According to r2SCAN, Mg substituting for Zn (site 1 of 2) in Au8AgZn5 [I-4] (1 in 10) has a cell length a of 7.817 angstrom, a lattice parameter c of 7.938 angstrom, an average distance from the dopant site to its 8 nearest neighbors of 2.709 angstrom and a change in average atomic volume of 0.886 %.
At the HSE06 level, tellurium-site arsenic (next to 3 Cd and 1 Hg) in monoclinic Cd5HgSe4Te2 [Cm, No. 8] (1/6 substitution) shows a substitution energy of 1.74 eV.